Calculated properties

SbSeCl (P3m1), sheet, 4 layers
functional: HSE06+D3(BJ)
calculated band gap: 0.00 eV

CrFeSb$_4$ (#10)
functional: HSE12s
calculated band gap: 0.00 eV

Bi$_3$SeS$_3$(010) surface (#11), 9.6 Å thick
functional: HSE06 hybrid DFT
calculated band gap: 0.00 eV

Ta2NiS4 (P-3m1)
functional: HSE06+D3(BJ)
calculated band gap: 0.00 eV

SrCaGe (P4/nmm), (100) surface, 17.1 Å film
functional: GW (G0W0 from r2SCAN)
calculated band gap: 0.69 eV

SrCaO$_4$(010) surface (#12), 7.1 Å thick
functional: HSE06 hybrid DFT
calculated band gap: 3.64 eV

ScSn$_2$Ge (#63)
functional: DFT (PBEsol)
calculated band gap: 0.00 eV

CsTlZn$_2$Sb$_2$(11$\bar{2}$0) surface (#164), 9.0 Å thick
functional: DFT-LDA
calculated band gap: 0.82 eV

BaHfAs2O8 (C2/m)
functional: HSE06 hybrid DFT
calculated band gap: 6.06 eV

Sr$_2$ZnPAs(110) surface (#36), 12.2 Å thick
functional: HISS
calculated band gap: 1.43 eV

SrCaO$_2$(110) surface (#123), 12.4 Å thick
functional: DFT-LDA
calculated band gap: 3.11 eV

Be$_2$SnSiP$_4$ (#82)
functional: r2SCAN+rVV10
calculated band gap: 1.14 eV

NiAs-type BaO(10$\bar{1}$0) surface (#194), 16.2 Å thick
functional: BLYP
remark: doubtful
calculated band gap: 1.85 eV
lab value: bulk BaO (rocksalt, Fm-3m): band gap 4.0 eV

WTiSi$_2$C$_4$(11$\bar{2}$0) surface (#156), 4.7 Å thick
functional: HSE06 hybrid DFT
calculated band gap: 0.00 eV

Ba$_2$PdSe (#166)
functional: HSE06 hybrid DFT
calculated band gap: 1.18 eV

Ir$_4$Zn$_5$, (110)-oriented slab, ~11 Å slab cut parallel to {100} of the cubic parent structure, with Cd occupying the outermost Zn sites
functional: r2SCAN meta-GGA
calculated band gap: 0.00 eV